First-principles data

triclinic BaSrCd2As4O14 in P1, no. 1 was studied in PBE (remark: doubtful: it includes the strain energy of another functional's geometry), where its E_mix (ref. BaCdAs2O7 and SrCdAs2O7, both P-1) equals 3.528 meV atom⁻¹.